Computed values

compound, case, functional, remark, ΔE_r (each adsorbed species calculated separately) [eV]
oxygen-assisted abstraction HCOOH* + O* → HCOO* + OH* on Mo(110) precovered with 6.2 O per nm², cell cross-section 1.12 nm^2, rev-vdW-DF2, not checked against measurements, -0.27
HCHO* → HCO* + H* on Rh(111) precovered with 11.9 F/nm², cell cross-section 1.01 nm^2, rev-vdW-DF2, not checked against measurements; an adsorbed state may be short-lived, 1.08
surface reaction Al(CH3CH(CH2)CH3)F2(ads) → Al(CH3CH(CH2)CH3)F(ads) + F(ads) on aluminum-terminated Ni2Al3(10-11), -, RPBE//rev-vdW-DF2, this method puts whole depositions too far uphill, 0.36
the reaction Al(iPr-amd)Cl* → Al(iPr-amd)* + Cl* on Al-terminated NiAl(100), "iPr-amd: N,N'-diisopropylacetamidinate", optB88-vdW//rev-vdW-DF2, this method puts whole depositions too far uphill, 0.14